Calculated properties

## ordered Ga0.75Al0.25P (P-43m, #215), potassium-for-gallium substitution (KGa), chemically ordered alloy
r2SCAN with HSE06 band edges results
remark: a further charge may be stable
highest stable charge: 1 e
lowest stable charge: -2 e

## Al7BN8 (Cm, #8), interstitial manganese (Mn(i)), chemically ordered alloy
HSE results
remark: a lower state may be missing; a further charge may be stable; this method missed its lab check
highest stable charge: 3 e
lowest stable charge: -1 e

## Mg3CdTe4 (P-43m), Y on Mg's site, an ordered alloy
DD-RSH-CAM results
remark: the carriers may be the host's own; this method missed its lab check
highest stable charge: 1 e

## zinc blende ZnTe, platinum-for-zinc substitution (PtZn)
HSE results
highest stable charge: 1 e
lowest stable charge: -2 e

## MgZnO2 (Pmc21), Er on Mg's site, an ordered alloy
DD-RSH-CAM results
remark: a further charge may be stable; this method missed its lab check
highest stable charge: 1 e
lowest stable charge: 0.00 e

## ordered Mg0.5Zn0.5Se (P-4m2, #115), iron-for-magnesium substitution (FeMg), chemically ordered alloy
r2SCAN+rVV10 with HSE06 band edges results
remark: this method missed its lab check
highest stable charge: 1 e

## rhombohedral perovskite AlLaO3, interstitial fluorine (F(i))
r2SCAN with HSE06 band edges results
remark: a lower state may be missing
highest stable charge: 1 e
lowest stable charge: -1 e

## YAl3N4 (Cm), Ce on Y's site, an ordered alloy
r2SCAN with HSE06 band edges results
remark: not checked against measurements
highest stable charge: 1 e
lowest stable charge: 0.00 e